1. LaIr in P6_3/mmc: r2SCAN wavelength of the reflectance dip 660 nm, reflectance at the dip 42 %
2. CoAs2O6 in P-31m: r2SCAN+U n-type DOS effective mass 0.36 m_0, effective density of states in the conduction band at 300 K 5.4e+18 cm^-3, E(next same-spin CB) − E(lowest CB) 0.72 eV, mh* 8.4 m_0, effective hole mass for density of states calculations 15 m_0, 300 K effective density of valence-band states NV 1.4e+21 cm^-3
3. Sc2SiSe in R-3m: r2SCAN Sc 3d electron count per atom (filled states) 1.8, occupied Sc 3d band centre relative to EF -2.31 eV, Si 3p electron count per atom (filled states) 3.4, occupied Si 3p band centre relative to EF -1.65 eV, Se 4p electron count per atom (filled states) 4.8, occupied Se 4p band centre relative to EF -4.14 eV
4. K3Mg2HgF9 in P-3m1: r2SCAN average volume of potassium atoms by Bader partitioning 18.7 Å^3, average volume of magnesium atoms by Bader partitioning 4.4 Å^3, average volume of mercury atoms by Bader partitioning 16.9 Å^3, average volume of fluorine atoms by Bader partitioning 14.7 Å^3
5. Sn3Sb2Se6 in P-3: r2SCAN+rVV10 volume-normalized absorption cross section of a small nanosphere in water (400–700 nm) 7.4 μm²/μm³, volume-normalized absorption cross section of a small nanosphere in water (700–1350 nm) 1.6 μm²/μm³
6. Ra2La2Mn4O11 in Cmmm: r2SCAN+U Mn spin moment magnitude (with SOC) 3.31 μB
7. barium pentafluoroaluminate (BaAlF5) in P2_12_12_1: r2SCAN average volume of barium atoms by Bader partitioning 22.9 Å^3, average volume of aluminum atoms by Bader partitioning 3.0 Å^3, average volume of fluorine atoms by Bader partitioning 13.6 Å^3
8. Ca2Rh2Zn15 in R-3m: r2SCAN V/N 15.6 Å³/atom